Simulation summary

crystal	space group	functional	formation energy [eV/atom]
VPtAl₂	P4/mmm	r²SCAN+SOC	-0.7